Computed values

Task: estimate the r2SCAN+rVV10 result for glassy Hf0.48Ba0.4Ti0.12O1.6 (remark: a learned potential made the glass).
Answer: harmonic heat capacity (100 K) 0.150 J/(g K), harmonic heat capacity (150 K) 0.207 J/(g K), harmonic heat capacity (200 K) 0.249 J/(g K), harmonic heat capacity (250 K) 0.279 J/(g K), harmonic heat capacity (300 K) 0.301 J/(g K) and harmonic heat capacity (400 K) 0.329 J/(g K)

Task: estimate the DFT-r2SCAN result for melt-quenched amorphous Fe0.3Ni0.3Co0.28Zr0.12 (remark: a learned potential made the glass).
Answer: harmonic heat capacity (500 K) 0.393 J/(g K) and harmonic heat capacity (600 K) 0.396 J/(g K)

Task: estimate the r2SCAN+rVV10 result for glassy Ge0.27Sb0.37Te0.36 (remark: a learned potential made the glass).
Answer: harmonic heat capacity (100 K) 0.179 J/(g K), harmonic heat capacity (150 K) 0.201 J/(g K), harmonic heat capacity (200 K) 0.211 J/(g K), harmonic heat capacity (250 K) 0.216 J/(g K), harmonic heat capacity (300 K) 0.219 J/(g K) and harmonic heat capacity (400 K) 0.222 J/(g K)

Task: estimate the r2SCAN+rVV10 result for glassy In0.15Se0.66S0.19 (remark: a learned potential made the glass).
Answer: harmonic heat capacity (100 K) 0.230 J/(g K), harmonic heat capacity (150 K) 0.273 J/(g K), harmonic heat capacity (200 K) 0.294 J/(g K), harmonic heat capacity (250 K) 0.306 J/(g K), harmonic heat capacity (300 K) 0.313 J/(g K) and harmonic heat capacity (400 K) 0.320 J/(g K)